Calculated properties

r²SCAN gives Zn2RuMgY4 (R-3m) an ω_p of 3.30 eV, a Fermi-surface rms average of v_F of 4.10 ×10⁵ m/s, a λ × ρ_0 of 19.6 ×10⁻¹⁶ Ω m², a lowest Drude plasma frequency of 2.47 eV, a maximum Drude plasma frequency of 3.65 eV and a ρ_0λ along the best axis of 16.0 ×10⁻¹⁶ Ω m².
r²SCAN gives Ba3Mg2Ag4Zn2 (P-3m1) an ω_p of 3.77 eV, a Fermi-surface rms average of v_F of 5.09 ×10⁵ m/s, a λ × ρ_0 of 20.9 ×10⁻¹⁶ Ω m², a lowest Drude plasma frequency of 3.08 eV, a maximum Drude plasma frequency of 4.07 eV and a ρ_0λ along the best axis of 17.8 ×10⁻¹⁶ Ω m².
r²SCAN gives Fe2LaC3 (Cmcm) an ω_p of 0.95 eV, a Fermi-surface rms average of v_F of 2.43 ×10⁵ m/s, a λ × ρ_0 of 144 ×10⁻¹⁶ Ω m², a lowest Drude plasma frequency of 0.69 eV, a maximum Drude plasma frequency of 1.15 eV and a ρ_0λ along the best axis of 102 ×10⁻¹⁶ Ω m².
r²SCAN gives Au7Sr3Ge4 (Imm2) an ω_p of 3.51 eV, a Fermi-surface rms average of v_F of 6.04 ×10⁵ m/s, a λ × ρ_0 of 25.2 ×10⁻¹⁶ Ω m², a lowest Drude plasma frequency of 2.86 eV, a maximum Drude plasma frequency of 4.42 eV and a ρ_0λ along the best axis of 16.5 ×10⁻¹⁶ Ω m².
r²SCAN predicts that AuNi3Hf2 (P4mm) has an ω_p of 4.01 eV, a Fermi-surface rms average of v_F of 4.99 ×10⁵ m/s, a λ × ρ_0 of 15.9 ×10⁻¹⁶ Ω m², a lowest Drude plasma frequency of 3.05 eV, a maximum Drude plasma frequency of 4.42 eV and a ρ_0λ along the best axis of 13.2 ×10⁻¹⁶ Ω m².
r²SCAN+rVV10 predicts that AuPtBaSb2 (P21/m) has an ω_p of 3.71 eV, a Fermi-surface rms average of v_F of 5.19 ×10⁵ m/s, a λ × ρ_0 of 20.2 ×10⁻¹⁶ Ω m², a lowest Drude plasma frequency of 2.49 eV, a maximum Drude plasma frequency of 4.45 eV and a ρ_0λ along the best axis of 14.7 ×10⁻¹⁶ Ω m².
r²SCAN gives Al3Pt4Y (R-3m) an ω_p of 5.05 eV, a Fermi-surface rms average of v_F of 8.69 ×10⁵ m/s, a λ × ρ_0 of 17.3 ×10⁻¹⁶ Ω m², a lowest Drude plasma frequency of 3.64 eV, a maximum Drude plasma frequency of 5.63 eV and a ρ_0λ along the best axis of 13.8 ×10⁻¹⁶ Ω m².
r²SCAN gives Pt6Ca2Sb (C2/m) an ω_p of 3.78 eV, a Fermi-surface rms average of v_F of 4.63 ×10⁵ m/s, a λ × ρ_0 of 16.9 ×10⁻¹⁶ Ω m², a lowest Drude plasma frequency of 3.43 eV, a maximum Drude plasma frequency of 4.33 eV and a ρ_0λ along the best axis of 12.9 ×10⁻¹⁶ Ω m².
r²SCAN predicts that YSc2Mg3 (P4/mmm) has an ω_p of 3.43 eV, a Fermi-surface rms average of v_F of 3.39 ×10⁵ m/s, a λ × ρ_0 of 15.6 ×10⁻¹⁶ Ω m², a lowest Drude plasma frequency of 3.21 eV, a maximum Drude plasma frequency of 3.53 eV and a ρ_0λ along the best axis of 15.0 ×10⁻¹⁶ Ω m².
r²SCAN predicts that RhV2Nb3 (Cmmm) has an ω_p of 4.01 eV, a Fermi-surface rms average of v_F of 3.93 ×10⁵ m/s, a λ × ρ_0 of 13.0 ×10⁻¹⁶ Ω m², a lowest Drude plasma frequency of 3.35 eV, a maximum Drude plasma frequency of 4.64 eV and a ρ_0λ along the best axis of 10.1 ×10⁻¹⁶ Ω m².
r²SCAN gives Ga4Cu3Y (P4/mmm) an ω_p of 6.59 eV, a Fermi-surface rms average of v_F of 8.54 ×10⁵ m/s, a λ × ρ_0 of 10.2 ×10⁻¹⁶ Ω m², a lowest Drude plasma frequency of 4.63 eV, a maximum Drude plasma frequency of 7.38 eV and a ρ_0λ along the best axis of 8.14 ×10⁻¹⁶ Ω m².
r²SCAN predicts that Sn2Au7Ag3 (P2/m) has an ω_p of 6.33 eV, a Fermi-surface rms average of v_F of 9.36 ×10⁵ m/s, a λ × ρ_0 of 12.3 ×10⁻¹⁶ Ω m², a lowest Drude plasma frequency of 6.09 eV, a maximum Drude plasma frequency of 6.59 eV and a ρ_0λ along the best axis of 11.9 ×10⁻¹⁶ Ω m².
r²SCAN predicts that Pd3Mg2 (P4/mmm) has an ω_p of 5.50 eV, a Fermi-surface rms average of v_F of 7.28 ×10⁵ m/s, a λ × ρ_0 of 12.8 ×10⁻¹⁶ Ω m², a lowest Drude plasma frequency of 4.47 eV, a maximum Drude plasma frequency of 5.95 eV and a ρ_0λ along the best axis of 11.0 ×10⁻¹⁶ Ω m².
r²SCAN+rVV10 predicts that NpU3Cs3S8 (R-3m) has an ω_p of 1.25 eV, a Fermi-surface rms average of v_F of 2.74 ×10⁵ m/s, a λ × ρ_0 of 88.5 ×10⁻¹⁶ Ω m², a lowest Drude plasma frequency of 0.21 eV, a maximum Drude plasma frequency of 1.52 eV and a ρ_0λ along the best axis of 60.0 ×10⁻¹⁶ Ω m².
r²SCAN predicts that Rh2Ru3La8 (C2/m) has an ω_p of 1.86 eV, a Fermi-surface rms average of v_F of 3.62 ×10⁵ m/s, a λ × ρ_0 of 55.1 ×10⁻¹⁶ Ω m², a lowest Drude plasma frequency of 1.74 eV, a maximum Drude plasma frequency of 1.94 eV and a ρ_0λ along the best axis of 51.5 ×10⁻¹⁶ Ω m².
r²SCAN gives Ir2Co3Nb3 (Pmmm) an ω_p of 3.18 eV, a Fermi-surface rms average of v_F of 2.82 ×10⁵ m/s, a λ × ρ_0 of 16.3 ×10⁻¹⁶ Ω m², a lowest Drude plasma frequency of 2.30 eV, a maximum Drude plasma frequency of 3.77 eV and a ρ_0λ along the best axis of 12.0 ×10⁻¹⁶ Ω m².
r²SCAN predicts that LaPd4Al (Cmmm) has an ω_p of 3.81 eV, a Fermi-surface rms average of v_F of 5.88 ×10⁵ m/s, a λ × ρ_0 of 21.1 ×10⁻¹⁶ Ω m², a lowest Drude plasma frequency of 3.20 eV, a maximum Drude plasma frequency of 4.40 eV and a ρ_0λ along the best axis of 15.6 ×10⁻¹⁶ Ω m².
r²SCAN gives Al6TaHf (P4/mmm) an ω_p of 3.11 eV, a Fermi-surface rms average of v_F of 5.45 ×10⁵ m/s, a λ × ρ_0 of 29.2 ×10⁻¹⁶ Ω m², a lowest Drude plasma frequency of 2.71 eV, a maximum Drude plasma frequency of 3.30 eV and a ρ_0λ along the best axis of 26.4 ×10⁻¹⁶ Ω m².
r²SCAN gives Bi3Ti7 (C2/m) an ω_p of 1.58 eV, a Fermi-surface rms average of v_F of 1.64 ×10⁵ m/s, a λ × ρ_0 of 34.9 ×10⁻¹⁶ Ω m², a lowest Drude plasma frequency of 1.44 eV, a maximum Drude plasma frequency of 1.72 eV and a ρ_0λ along the best axis of 30.3 ×10⁻¹⁶ Ω m².
r²SCAN predicts that AuCu3-type Tl3Tm has an ω_p of 6.85 eV, a Fermi-surface rms average of v_F of 9.96 ×10⁵ m/s and a λ × ρ_0 of 11.2 ×10⁻¹⁶ Ω m².
r²SCAN predicts that CaAl (Cmcm) has an ω_p of 4.27 eV, a Fermi-surface rms average of v_F of 6.62 ×10⁵ m/s, a λ × ρ_0 of 18.9 ×10⁻¹⁶ Ω m², a lowest Drude plasma frequency of 2.43 eV, a maximum Drude plasma frequency of 6.29 eV and a ρ_0λ along the best axis of 9.71 ×10⁻¹⁶ Ω m².
r²SCAN predicts that Cr6GaAl (Pm-3) has an ω_p of 1.90 eV, a Fermi-surface rms average of v_F of 2.31 ×10⁵ m/s and a λ × ρ_0 of 32.8 ×10⁻¹⁶ Ω m².
r²SCAN+rVV10 gives SnY4PSe2 (P2/m) an ω_p of 3.60 eV, a Fermi-surface rms average of v_F of 6.97 ×10⁵ m/s, a λ × ρ_0 of 26.6 ×10⁻¹⁶ Ω m², a lowest Drude plasma frequency of 3.52 eV, a maximum Drude plasma frequency of 3.69 eV and a ρ_0λ along the best axis of 25.5 ×10⁻¹⁶ Ω m².
r²SCAN predicts that Y3NiZn (Fmmm) has an ω_p of 2.65 eV, a Fermi-surface rms average of v_F of 2.80 ×10⁵ m/s, a λ × ρ_0 of 21.3 ×10⁻¹⁶ Ω m², a lowest Drude plasma frequency of 2.06 eV, a maximum Drude plasma frequency of 3.53 eV and a ρ_0λ along the best axis of 12.8 ×10⁻¹⁶ Ω m².
r²SCAN predicts that In4Ti5 (I4/mmm) has an ω_p of 2.21 eV, a Fermi-surface rms average of v_F of 2.66 ×10⁵ m/s, a λ × ρ_0 of 29.4 ×10⁻¹⁶ Ω m², a lowest Drude plasma frequency of 1.16 eV, a maximum Drude plasma frequency of 3.47 eV and a ρ_0λ along the best axis of 12.8 ×10⁻¹⁶ Ω m².
r²SCAN predicts that Mg3TaRh4 (R-3m) has an ω_p of 3.91 eV, a Fermi-surface rms average of v_F of 5.79 ×10⁵ m/s, a λ × ρ_0 of 19.6 ×10⁻¹⁶ Ω m², a lowest Drude plasma frequency of 3.55 eV, a maximum Drude plasma frequency of 4.08 eV and a ρ_0λ along the best axis of 18.1 ×10⁻¹⁶ Ω m².
r²SCAN gives Sn7Co2Y3 (Cmmm) an ω_p of 3.37 eV, a Fermi-surface rms average of v_F of 4.32 ×10⁵ m/s, a λ × ρ_0 of 19.8 ×10⁻¹⁶ Ω m², a lowest Drude plasma frequency of 2.08 eV, a maximum Drude plasma frequency of 3.99 eV and a ρ_0λ along the best axis of 14.3 ×10⁻¹⁶ Ω m².
r²SCAN predicts that GaMn4CuSe8 (F-43m) has an ω_p of 2.43 eV, a Fermi-surface rms average of v_F of 3.61 ×10⁵ m/s, a λ × ρ_0 of 31.8 ×10⁻¹⁶ Ω m² and a spin polarisation of the current of 94 %.
r²SCAN predicts that Au14GeSb (Amm2) has an ω_p of 5.68 eV, a Fermi-surface rms average of v_F of 8.97 ×10⁵ m/s, a λ × ρ_0 of 14.6 ×10⁻¹⁶ Ω m², a lowest Drude plasma frequency of 5.39 eV, a maximum Drude plasma frequency of 5.89 eV and a ρ_0λ along the best axis of 13.8 ×10⁻¹⁶ Ω m².
r²SCAN predicts that Rh2Mg2B (Cmmm) has an ω_p of 4.25 eV, a Fermi-surface rms average of v_F of 7.06 ×10⁵ m/s, a λ × ρ_0 of 20.2 ×10⁻¹⁶ Ω m², a lowest Drude plasma frequency of 3.29 eV, a maximum Drude plasma frequency of 5.00 eV and a ρ_0λ along the best axis of 16.1 ×10⁻¹⁶ Ω m².
r²SCAN predicts that SnIr2LaSb (P4/nmm) has an ω_p of 3.59 eV, a Fermi-surface rms average of v_F of 4.68 ×10⁵ m/s, a λ × ρ_0 of 19.0 ×10⁻¹⁶ Ω m², a lowest Drude plasma frequency of 2.52 eV, a maximum Drude plasma frequency of 4.01 eV and a ρ_0λ along the best axis of 15.3 ×10⁻¹⁶ Ω m².
r²SCAN gives GaPtHf (P-62c) an ω_p of 1.82 eV, a Fermi-surface rms average of v_F of 2.49 ×10⁵ m/s, a λ × ρ_0 of 40.5 ×10⁻¹⁶ Ω m², a lowest Drude plasma frequency of 1.07 eV, a maximum Drude plasma frequency of 2.77 eV and a ρ_0λ along the best axis of 19.6 ×10⁻¹⁶ Ω m².